DFT results

When Ag2NiMn2S6 (space group C2/m) is calculated with DFT (r2SCAN), the hole effective mass along [010] is 0.89 mₑ, the hole eff. mass (4° from a) is 1.3 mₑ and the m_h at 4° to the (001) plane normal is 15 mₑ. When Bi₃MnO₆ (space group Cmc2₁, #36) is calculated with r2SCAN+U, the hole effective mass along [100] is 1.1 mₑ, the hole effective mass along [010] is 1.2 mₑ and the c-axis hole mass m_h,c is 12 mₑ. We ran r2SCAN+rVV10 on K₂YAcSe₄ (space group P2/m, #10) and found that its hole eff. mass (4° from a) is 0.58 mₑ, its hole effective mass along [010] is 0.91 mₑ and its m_h at 4° to the (001) plane normal is 2.9 mₑ. When SrAg2ZnF6 (space group P21/c) is calculated with DFT (r2SCAN), the hole effective mass along [010] is 5.3 mₑ and the hole eff. mass (9° from a) is 9.4 mₑ. We ran DFT (r2SCAN) on Sr₂Cu(PO₄)₂ (space group C2/m, #12) and found that its hole eff. mass (5° from a) is 5.2 mₑ, its hole effective mass along [010] is 11 mₑ and its m_h at 5° to the (001) plane normal is 31 mₑ. When C20H22Cl2N2O6PdS2 (space group P-1) is calculated with r2SCAN+rVV10, the hole effective mass along [100] is 9.1 mₑ. We ran r2SCAN+rVV10 on Cs₃USe₄ (space group P2/c, #13) and found that its hole effective mass along [010] is 5.0 mₑ and its hole mass 18° off the bc-plane normal is 18 mₑ. We ran DFT (r2SCAN) on Na₄GaIr₃S₈ (space group R-3m, #166) and found that its hole effective mass in the ab plane is 1.2 mₑ and its c-axis hole mass m_h,c is 1.9 mₑ. We ran r2SCAN+rVV10 on CsAgB2Cl8 (space group P-3) and found that its hole effective mass in the ab plane is 2.7 mₑ and its c-axis hole mass m_h,c is 36 mₑ. When Na₂MnBr₂Cl₂ (space group Cmmm, #65) is calculated with r2SCAN+U+rVV10, the c-axis hole mass m_h,c is 0.49 mₑ. When CdCr₂PaO₈ (space group I-4m2, #119) is calculated with r2SCAN+U, the hole effective mass in the ab plane is 32 mₑ and the c-axis hole mass m_h,c is 0.62 mₑ. We ran r2SCAN+U on CoSn(BO3)2 (space group R-3) and found that its hole effective mass in the ab plane is 5.1 mₑ and its c-axis hole mass m_h,c is 35 mₑ. We ran DFT (r2SCAN) on BaAlIrO₆ (space group P312, #149) and found that its hole effective mass in the ab plane is 3.4 mₑ and its c-axis hole mass m_h,c is 5.7 mₑ. We ran DFT (r2SCAN) on In₃AlN₄ (space group Cm, #8) and found that its hole effective mass along [010] is 0.42 mₑ, its hole effective mass m_h* at 7° from [001] is 2.1 mₑ and its hole mass 7° off the bc-plane normal is 2.9 mₑ. We ran DFT (r2SCAN) on AgPtF₆ (space group C2/c, #15) and found that its hole effective mass at 21° from [10−1] is 2.7 mₑ, its hole effective mass at 17° from [101] is 4.8 mₑ and its hole effective mass along [010] is 16 mₑ. We ran DFT (r2SCAN) on Y₄Ti₃O₁₂ (space group P-1, #2) and found that its hole effective mass at 14° from [110] is 1.9 mₑ and its hole effective mass at 16° from [1−10] is 10 mₑ.